| Compound | Symmetry | System | Method | Remark | Total spin moment per cell [μ_B] | Largest local spin magnetic moment μ_spin [μ_B] |
|---|---|---|---|---|---|---|
| monoclinic AlGaO₃ | Cm | substitutional Pb impurity at the Ga site (Pb_{Ga}) (site 2 of 3), 1 in 9 | DFT (r2SCAN) | - | 1 | 0.213 |
| BaCa2MgSi2O8 | P-3 | Sb substituting for Si, 1 in 6 | TASK | - | 1 | 0.253 |
| monoclinic Y₂CaSe₄ | P2/m | neutral Ca self-interstitial (Caᵢ), 28-atom cell | DFT (r2SCAN) | doubtful | 0.330 | 0.025 |
| monoclinic Ga₈N₇P | Cm | neutral Ga-site vacancy (V_{Ga}) (site 5 of 6), 32-atom cell | DFT (r2SCAN) | doubtful: the moment doesn't fit the electron count, so bands are partly filled on this k-mesh | 1.653 | 0.522 |
| triclinic Nb₂Cu₃O₈ | P1̄ | substitutional Rh impurity at the Nb site (Rh_{Nb}), 1 in 4 | r²SCAN+D3(BJ) | not the ground state; doubtful | 4 | 0.660 |
| monoclinic HfS₃ | P2₁/m | substitutional vanadium impurity at the Hf site, 1 in 8 | vdW-DF-cx | - | 1 | 1.000 |
| Rb3AuI2 | I4/mmm | neutral Rb vacancy (next to 4 Au and 2 I), 30-atom cell | DFT (PBEsol) | - | 1 | 0.096 |
| cubic FeLu₂S₄ | Fd3̄m | substitutional Se impurity at the S site (Se_{S}), 1 in 16 | HSE12 | - | 16 | 3.565 |